Computed values

* TaAsO in P21/c, no. 14: PBE near-Fermi-level density of states (DOS, window half-width ≈ 0.4 eV) 0.401 states/eV per atom
* WRuO5 in Amm2, no. 38, +0.75% (100) biaxial strain: LDA (remark: doubtful: it includes the strain energy of another functional's geometry) elastic strain energy 5.821 meV/atom
* MnFe2Ni9 in Cmmm, at 3 GPa: PBEsol net magnetic moment μ 1.2 μ_B/atom
* TiHf4CN4 in R3m, no. 160, -1.5% (10-10) biaxial strain: PBE near-Fermi-level density of states (DOS, window half-width ≈ 0.2 eV) 0.289 states/eV per atom, elastic strain energy 8.430 meV/atom, average in-plane stress (tensile positive) -7.979 GPa
* Ga2InYO6 in Cm, no. 8, +2.4% [100] uniaxial strain: PBE (remark: doubtful) hole effective mass m_h* harmonically averaged over directions 1.583 m₀
* Bi5AsSe3Te3 in P3m1, no. 156: SevenNet-0+D3(BJ) (machine-learned potential) modulus of rigidity (Hill average) 11.21 GPa, E_VRH 31.18 GPa, stiffness matrix element C11 69.52 GPa, stiffness matrix element C12 35.30 GPa, stiffness matrix element C13 40.14 GPa, stiffness matrix element C33 58.49 GPa
* HfCrO2 in P321: PBEsol V/N 11 Å³/atom
* ordered Ba0.5Sr0.5ZrO3 in Amm2, no. 38: PBEsol (remark: without LO-TO splitting) highest phonon wavenumber at q = 0 (without LO–TO splitting) 752 cm⁻¹
* TaLaBa2O6 in P4/mmm, no. 123: revPBE calculated band-gap energy 0.0 eV
* ordered Sc0.5Al0.5N in R-3m, no. 166, +1% (0001) biaxial strain: LAK calculated band-gap energy 1.1 eV
* MnSbS3 in R-3, no. 148, -0.8% (0001) biaxial strain: HSE06 calculated band-gap energy 0.4 eV
* lutetium oxide in R-3c, no. 167: r2SCAN effective mass of electrons 0.41 m₀
* ordered Cd0.5Mg0.5S0.5Se0.5 in P3m1, no. 156: PBE V/N 26 Å³/atom
* Mo4SSe7 in Pm, +2% uniaxial strain along [100], other dimensions held: rVV10 hole effective mass m_h* harmonically averaged over directions 0.915 m₀, elastic strain energy 4.148 meV/atom, σ (uniaxial, tension positive) 3.098 GPa
* AlBN2 in P-6m2: HSE06 calculated minimum vertical band gap 3.665 eV
* TaSi5C6 in P3m1, +3% biaxial strain in the (0001) plane, other dimensions held: PBE calculated band-gap energy 0.0 eV
* SnS2 in I-42d, +1.2% biaxial strain in the (001) plane: PBE V/N 31 Å³/atom
* NiAgIr6 in P-6m2, no. 187: MACE-MPA-0 (machine-learned potential) bulk modulus K 291 GPa
* VTaS2Se2, 2D sheet, keeping the TaNbS2Se2 lattice: PBE (remark: doubtful) near-Fermi-level density of states (DOS, window half-width ≈ 0.2 eV) 0.517 states/eV per atom
* alpha-germanium telluride, +0.8% (11-20) biaxial strain: PBEsol (remark: without LO-TO splitting) highest phonon wavenumber at q = 0 (without LO–TO splitting) 127 cm⁻¹; vs experimental value: unstrained GeTe (rhombohedral, R3m): highest zone-centre phonon = 123 cm⁻¹ (A1 mode, Raman)
* MoSSe in P-3m1, no. 164: PET-OMAD-S+D3(BJ) (machine-learned potential) V/N 17 Å³/atom
* TiVSi4 in F222, at 3 GPa: PBE near-Fermi-level density of states (DOS, window half-width ≈ 0.2 eV) 0.331 states/eV per atom
* Hf2Mg3O7 in Cmc21, no. 36: LAK effective mass of electrons 0.46 m₀
* PtSn3S7Se in R3m, no. 160, +1% [0001] uniaxial strain: PBE calculated band-gap energy 0.8 eV